First-principles data

## freestanding (100)-oriented ZrO₂ thin film 6 cation layers thick, cut from the ferroelectric orthorhombic Pca2_1 phase, samarium substituted for zirconium in the outermost cation layer, 2 Sm and 1 oxygen vacancy per 51 Å² (1×2) cell, bare surfaces, polar axis along c
LDA on r2SCAN+rVV10 geometries results
remark: not checked against measurements; the doped film is only metastable
ΔE_sol for host + bixbyite Sm₂O₃ → Sm-doped host + monoclinic ZrO₂: -0.187 eV per Sm
dopant-induced shift in the vacuum-level step ΔE_vac (dopant side minus far side): -1.33 eV